compound & system & method & remark & result \\
\hline
(0001) surface of cobalt with all fcc hollow sites occupied by hydrogen atoms & reaction HfCl4 → HfCl3* + Cl*, 10 Pa gas pressure, 0.84 nm² cell & transition-state theory on rev-vdW-DF2//r²SCAN+rVV10 & this method missed its lab check on sticking probabilities; a higher saddle may lie on the way; another reaction may be faster; the product can fall back, so it assumes a further step that takes 1 s & log10 of the net rate per site in s⁻¹, ignoring competing reactions (150 °C) -19.5; log10 of the net rate per site in s⁻¹, ignoring competing reactions (250 °C) -18.2; log10 of the net rate per site in s⁻¹, ignoring competing reactions (350 °C) -17.3; log10 of the net rate per site in s⁻¹, ignoring competing reactions (450 °C) -16.7 \\
amorphous Si3N4 with 4.3 NH2 and 4.3 NH per nm² & reaction N-H* + HfCpCl3 → N-Hf(C5H5)Cl2* + HCl (HfCpCl3 = trichloro(cyclopentadienyl)hafnium) at a full inhibitor layer of acetic acid (bound by AcOH + NH2* → C2H3O2* + NH3; 4.3 per nm²), less one molecule per cell,, 1.16 nm² cell, gas at 10 Pa & transition-state theory on HSE06-D3(BJ)//r²SCAN+rVV10 & not checked against measurements; its edge-sharing tetrahedra may be unusually reactive; one patch of a glass that a learned potential made; the slab has a lower form; with estimated vibrations & log10 of the net rate per site in s⁻¹, ignoring competing reactions (150 °C) -9.3; log10 of the net rate per site in s⁻¹, ignoring competing reactions (250 °C) -5.8; log10 of the net rate per site in s⁻¹, ignoring competing reactions (350 °C) -5.3 \\
methylated amorphous SiO2 (a model of SiOCH), with 2.8 Si-CH3 and 1.4 OH per nm², carrying the product of O-H* + Ru(EtCp)2 → O-Ru(EtCp)* + EtCpH & reaction Ru(EtCp)* + H2 → RuH* + EtCpH, 10 Pa gas pressure, 1.45 nm² cell & transition-state theory on r²SCAN+rVV10 & not checked against measurements; a lower path may exist; a spin crossing wasn't calculated; one patch of a glass that a learned potential made; the precursor's own reaction is doubtful; the product can fall back, so it assumes a further step that takes 1 s; the slab may have a lower form & log10 of the net rate per site in s⁻¹, ignoring competing reactions (150 °C) -26.2; log10 of the net rate per site in s⁻¹, ignoring competing reactions (250 °C) -21.5; log10 of the net rate per site in s⁻¹, ignoring competing reactions (350 °C) -16.7; log10 of the net rate per site in s⁻¹, ignoring competing reactions (450 °C) -13.2 \\
O-precovered Ru(0001) (θ = 0.25 ML, hcp hollows, 2×2 structure) & reaction H2 → H* + H* (with one H going to the surface's O), 10 Pa gas pressure, 1.01 nm² cell & transition-state theory on optB88-vdW//r²SCAN+rVV10 & r2SCAN+rVV10 missed its lab check on barriers; the product can fall back, so it assumes a further step that takes 1 s; with estimated vibrations & log10 of the net rate per site in s⁻¹, ignoring competing reactions (150 °C) -8.0; log10 of the net rate per site in s⁻¹, ignoring competing reactions (250 °C) -8.6; log10 of the net rate per site in s⁻¹, ignoring competing reactions (350 °C) -8.9; log10 of the net rate per site in s⁻¹, ignoring competing reactions (450 °C) -9.2 \\
Si(100)-(2×1) with H-Si-Si-H surface dimers (one H per dimer atom) & reaction Si-H* + MoOF4 → Si-(MoOF4·H)*, 10 Pa gas pressure, 1.18 nm² cell & transition-state theory on HSE06-D3(BJ)//r²SCAN+rVV10 & r2SCAN+rVV10 missed its lab check on sticking probabilities; an electron probably moves on adsorption; its electronic state is in doubt; the product can fall back, so it assumes a further step that takes 1 s; with estimated vibrations & log10 of the net rate per site in s⁻¹, ignoring competing reactions (150 °C) -12.3; log10 of the net rate per site in s⁻¹, ignoring competing reactions (250 °C) -12.4; log10 of the net rate per site in s⁻¹, ignoring competing reactions (350 °C) -12.4; log10 of the net rate per site in s⁻¹, ignoring competing reactions (450 °C) -12.5 \\
bare copper(111) & reaction Hf(NMe2)4 → C8H23HfN4* + H* (by C-H scission; Hf(NMe2)4 = tetrakis(dimethylamido)hafnium) at a full inhibitor layer of acetylacetone (enol) (bound by Hacac → C5H7O2* + ½ H2; 2.7 per nm²), less one molecule per cell,, 10 Pa gas pressure, 1.48 nm² cell & transition-state theory on rev-vdW-DF2//r²SCAN+rVV10 & not checked against measurements; assumes that the H is carried off; no path to this product was searched; the inhibitors move aside, over an unknown barrier; with estimated vibrations & log10 of the net rate per site in s⁻¹, ignoring competing reactions (150 °C) -7.5; log10 of the net rate per site in s⁻¹, ignoring competing reactions (250 °C) -7.1; log10 of the net rate per site in s⁻¹, ignoring competing reactions (350 °C) -6.8 \\
amorphous HfO$_2$ with 6.7 OH/nm² & reaction [C4H9O3P]H* + HfI4 → [C4H9O3P]HfI3* + HI at a full inhibitor layer of butylphosphonic acid (bound by BuPO3H2 + OH* → PC4H10O3* + H2O; 3.3 per nm²), less one molecule per cell,, 10 Pa gas pressure, 1.19 nm² cell & transition-state theory on rev-vdW-DF2//r²SCAN+rVV10 & not checked against measurements; one patch of a glass that a learned potential made; with estimated vibrations & log10 of the net rate per site in s⁻¹, ignoring competing reactions (150 °C) 2.6; log10 of the net rate per site in s⁻¹, ignoring competing reactions (250 °C) 2.6; log10 of the net rate per site in s⁻¹, ignoring competing reactions (350 °C) 2.1 \\
bare TiN(100) slab & reaction MoOCl4 → MoOCl3* + Cl* at a full inhibitor layer of bis(dimethylamino)dimethylsilane (bound by SiMe2(NMe2)2 → SiC4H12N* + C2H6N*; 1.1 per nm²), 10 Pa gas pressure, 1.78 nm² cell & transition-state theory on rev-vdW-DF2//r²SCAN+rVV10 & not checked against measurements; the product can fall back, so it assumes a further step that takes 1 s; with estimated vibrations & log10 of the net rate per site in s⁻¹, ignoring competing reactions (250 °C) -8.2; log10 of the net rate per site in s⁻¹, ignoring competing reactions (400 °C) -6.2; log10 of the net rate per site in s⁻¹, ignoring competing reactions (550 °C) -5.0 \\
amorphous Al2O3 with 7.2 OH per nm² & reaction [C4H12NSi]* + Mo(PhEt)2 → [C4H12NSi]Mo(PhEt)* + PhEt (Mo(PhEt)2 = bis(ethylbenzene)molybdenum) at a full inhibitor layer of bis(dimethylamino)dimethylsilane (bound by SiMe2(NMe2)2 + H* → SiC4H12N* + C2H7N; 1.8 per nm²), less one molecule per cell,, 1.11 nm² cell, gas at 10 Pa & transition-state theory on r²SCAN+rVV10 & not checked against measurements; crowded by its periodic images; from a constrained structure, not a true saddle; one patch of a glass that a learned potential made; the slab has a lower form; with estimated vibrations & log10 of the net rate per site in s⁻¹, ignoring competing reactions (150 °C) -24.5; log10 of the net rate per site in s⁻¹, ignoring competing reactions (250 °C) -19.8; log10 of the net rate per site in s⁻¹, ignoring competing reactions (350 °C) -17.0 \\
Cu native-oxide surrogate, Cu$_2$O(100) with 5.6 bridging OH per square nanometer & reaction CoCp2 → Co(C5H5)* + C5H5* (CoCp2 = bis(cyclopentadienyl)cobalt), 10 Pa gas pressure, 1.43 nm² cell & transition-state theory on optB88-vdW//r²SCAN+rVV10 & r2SCAN+rVV10 missed its lab check on sticking probabilities; a higher saddle may lie on the way; a lower path may exist; a spin crossing wasn't calculated; its electronic state is in doubt; the product can fall back, so it assumes a further step that takes 1 s; with estimated vibrations & log10 of the net rate per site in s⁻¹, ignoring competing reactions (150 °C) -23.2; log10 of the net rate per site in s⁻¹, ignoring competing reactions (250 °C) -21.4; log10 of the net rate per site in s⁻¹, ignoring competing reactions (350 °C) -20.2; log10 of the net rate per site in s⁻¹, ignoring competing reactions (450 °C) -19.4 \\
hydroxylated m-ZrO$_2$(-111) with 4.5 bridging OH/nm² & reaction O-[C4H12NSi]* + MoO2Cl2 → O-MoOCl2(O[C4H12NSi])* at a full inhibitor layer of bis(dimethylamino)dimethylsilane (bound by SiMe2(NMe2)2 + H* → SiC4H12N* + C2H7N; 2.3 per nm²), less one molecule per cell,, 10 Pa gas pressure, 1.33 nm² cell & transition-state theory on HSE06-D3(BJ)//r²SCAN+rVV10 & not checked against measurements; other bonds change too; the product can fall back, so it assumes a further step that takes 1 s; with estimated vibrations & log10 of the net rate per site in s⁻¹, ignoring competing reactions (250 °C) -21.8; log10 of the net rate per site in s⁻¹, ignoring competing reactions (400 °C) -15.8; log10 of the net rate per site in s⁻¹, ignoring competing reactions (550 °C) -12.9 \\
bare W(110) & reaction HfCp(NMe2)3 → C11H22HfN3* + H* (by C-H scission; HfCp(NMe2)3 = (cyclopentadienyl)tris(dimethylamido)hafnium) at a full inhibitor layer of trichloro(propyl)silane (bound by Si(nPr)Cl3 → SiC3H7* + 3 Cl*; 1.3 per nm²), less one molecule per cell,, 1.48 nm² cell, gas at 10 Pa & transition-state theory on r²SCAN+rVV10 & not checked against measurements; an unconfirmed saddle; the inhibitors move aside, over an unknown barrier; with estimated vibrations & log10 of the net rate per site in s⁻¹, ignoring competing reactions (150 °C) 4.1; log10 of the net rate per site in s⁻¹, ignoring competing reactions (250 °C) 4.1; log10 of the net rate per site in s⁻¹, ignoring competing reactions (350 °C) 4.0 \\
bare Pt(111) & reaction Hf(NMe2)4 → C8H23HfN4* + H* (by C-H scission; Hf(NMe2)4 = tetrakis(dimethylamido)hafnium) at a full inhibitor layer of ethanol (bound by EtOH → C2H5O* + ½ H2; 4.2 per nm²), 1.67 nm² cell, gas at 10 Pa & transition-state theory on r²SCAN+rVV10 & not checked against measurements; assumes that the H is carried off; from a constrained structure, not a true saddle; the reference layer relaxed to a lower form; with estimated vibrations & log10 of the net rate per site in s⁻¹, ignoring competing reactions (150 °C) 4.1; log10 of the net rate per site in s⁻¹, ignoring competing reactions (250 °C) 3.3; log10 of the net rate per site in s⁻¹, ignoring competing reactions (350 °C) 1.8 \\
bare Mo(110) & reaction GaCl3 → GaCl2* + Cl* at a full inhibitor layer of butanethiol (bound by BuSH → C4H9S* + ½ H2; 5.9 per nm²), 1.54 nm² cell, gas at 10 Pa & transition-state theory on r²SCAN+rVV10 & not checked against measurements; from a constrained structure, not a true saddle; other bonds change too; the inhibitors move aside, over an unknown barrier; the top may be a constrained point on the way into the layer; with estimated vibrations & log10 of the net rate per site in s⁻¹, ignoring competing reactions (150 °C) -19.0; log10 of the net rate per site in s⁻¹, ignoring competing reactions (250 °C) -15.4; log10 of the net rate per site in s⁻¹, ignoring competing reactions (350 °C) -12.9 \\
Si0.5Ge0.5(100)-(2×1), with one H on each dimer atom & reaction Ge-H* + Ge2H6 → Ge-GeH2(GeH3)* + H2, 1.22 nm² cell, gas at 10 Pa & transition-state theory on ωB97M-V//r²SCAN+rVV10 & r2SCAN+rVV10 missed its lab check on sticking probabilities; a lower path may exist; one random arrangement of the alloy & log10 of the net rate per site in s⁻¹, ignoring competing reactions (150 °C) -21.5; log10 of the net rate per site in s⁻¹, ignoring competing reactions (250 °C) -17.3; log10 of the net rate per site in s⁻¹, ignoring competing reactions (350 °C) -14.4; log10 of the net rate per site in s⁻¹, ignoring competing reactions (450 °C) -12.3 \\
hydrogen-terminated 4H-SiC(0001) surface with one H bonded to each topmost Si & reaction Si-H* + SiMe3(NMe2) → Si-SiMe3* + HNMe2 (SiMe3(NMe2) = (dimethylamino)trimethylsilane), 10 Pa gas pressure, 0.98 nm² cell & transition-state theory on r²SCAN+rVV10 & this method missed its lab check on sticking probabilities; on the hexagonally stacked one of this polytype's two terraces & log10 of the net rate per site in s⁻¹, ignoring competing reactions (150 °C) -33.1; log10 of the net rate per site in s⁻¹, ignoring competing reactions (250 °C) -27.2; log10 of the net rate per site in s⁻¹, ignoring competing reactions (350 °C) -23.3; log10 of the net rate per site in s⁻¹, ignoring competing reactions (450 °C) -20.4 \\